Calculated properties

r²SCAN+rVV10 predicts that C₂₆H₃₁NO₃ (space group P1, #1) has an elastic constant (C44) of 4.9 GPa, an elastic constant (C55) of 5.9 GPa, an elastic constant (C66) of 4.4 GPa, an elastic constant (C14) of -0.7 GPa, an elastic constant (C15) of 0.6 GPa and an elastic constant (C16) of -1.2 GPa. r²SCAN+SOC predicts that Sc₂MgFe (space group P4/mmm, #123) has a spin magnetisation of 0.14 T.